DFT-LDA run on Sc5CuSe2S6 (R3m) (remark: doubtful: it includes the strain energy of another functional's geometry) finished: alloy formation enthalpy from the F-43m parent compounds Sc5CuS8 and Sc5CuSe8 = 2.113 meV per atom
B1WC run on Sc5CuSe5S3 (Cm) (remark: doubtful: it includes the strain energy of another functional's geometry) finished: alloy formation enthalpy from the F-43m parent compounds Sc5CuS8 and Sc5CuSe8 = -0.215 meV per atom